First-principles data

[r²SCAN] InIr8La3 [R3m]: occupation n_5d per La atom = 2.3, E_F-referenced center of mass of the occupied La 5d partial DOS = -3.03 eV, occupation n_4f per La atom = 0.3, E_F-referenced center of mass of the occupied La 4f partial DOS = -1.88 eV, occupation n_5d per Ir atom = 7.9, E_F-referenced center of mass of the occupied Ir 5d partial DOS = -2.67 eV
[r²SCAN] Au6ScY [Pmm2]: occupation n_4d per Y atom = 2.3, E_F-referenced center of mass of the occupied Y 4d partial DOS = -3.23 eV, occupation n_3d per Sc atom = 1.9, E_F-referenced center of mass of the occupied Sc 3d partial DOS = -2.66 eV, occupation n_5d per Au atom = 9.7, E_F-referenced center of mass of the occupied Au 5d partial DOS = -4.68 eV
[r²SCAN] Ca2MgRh2Sn3 [Cm]: spectral reflectance R(λ) at 450 nm = 43 %, spectral reflectance R(λ) at 550 nm = 47 %, spectral reflectance R(λ) at 633 nm = 47 %, spectral reflectance R(λ) at 650 nm = 47 %
[r2SCAN+rVV10] beta-zirconium diiodide: energy above hull (E_hull) = 0.0 meV/atom, cohesive energy = 4.01 eV atom⁻¹, D_calc = 5.94 g/cm³, formation energy with SOC = -1.030 eV atom⁻¹ [measured: ZrI2 (phase not stated): formation enthalpy = -259 kJ/mol (298 K)]
[r2SCAN+U shifted to the HSE06 gap] Ge2MoO6 [C2/c]: n at 589 nm along the indicatrix axis 39° from the crystallographic c axis = 1.92, refractive index at 589 nm in a direction 19° from the a axis = 2.13, b-axis refractive index at 589 nm = 2.16
[r2SCAN+rVV10 shifted to the HSE06 gap] tvalchrelidzeite (Hg3SbAsS3): refractive index at 589 nm in a direction 12° from the a axis = 3.51, b-axis refractive index at 589 nm = 3.62, n at 589 nm along the indicatrix axis 47° from the crystallographic c axis = 3.63
[r²SCAN] PdMg2Ba2 [C2/c]: occupation n_5p per Ba atom = 6.0, E_F-referenced center of mass of the occupied Ba 5p partial DOS = -14.31 eV, occupation n_4d per Pd atom = 9.7, E_F-referenced center of mass of the occupied Pd 4d partial DOS = -2.89 eV
[r²SCAN] Ag5Tl2F12 [P-1]: formation enthalpy = -1.53 eV atom⁻¹
[HSE] K5PO4F2 [Amm2]: theoretical band gap E_g = 5.37 eV
[r2SCAN+rVV10] CrTlGeTe3 [P2_1/m]: total magnetic moment per atom = 0.50 μB per atom
[r2SCAN+U] SnCr2K2O6 [C2/m]: formation enthalpy = -2.14 eV atom⁻¹
[r2SCAN+U] V2CaO4 [P2_1/c]: ratio of bulk to shear moduli (K/G) = 1.80, v_l = 8.32 km s⁻¹, shear sound velocity = 4.70 km s⁻¹, average elastic wave velocity v_m = 5.23 km s⁻¹, Debye characteristic temperature = 708 K, theoretical minimum κ_L = 2.0 W/(m·K)
[r²SCAN] RuNi2V [I-4m2]: local magnetic moment on V = -0.36 Bohr magnetons, local magnetic moment on Ru = 0.39 Bohr magnetons
[r²SCAN] K4P2Se6·4H2O [Cmce]: electron effective mass along a = 0.43 mₑ, m_e* along c = 0.53 mₑ, effective electron mass in the b direction = 8.0 mₑ
[r²SCAN] RhCr4V5 [P4/mmm]: modulus of rigidity = 66.9 GPa, modulus of elasticity in tension = 173 GPa, Poisson ratio (ν) = 0.30, D_calc = 7.31 g/cm³, bulk modulus = 141 GPa, Ranganathan–Ostoja-Starzewski anisotropy index = 0.87
[r2SCAN+rVV10 shifted to the HSE06 gap] HfSc2K2Se6 [C2/m]: refractive index extrapolated to infinite wavelength = 2.46, ion-clamped dielectric constant = 6.05, optical constant n at 589 nm = 2.71, optical birefringence (λ → ∞) = 0.266, Δn(589 nm) = 0.428, photon energy hν at the 1 per micron onset of direct absorption = 2.83 eV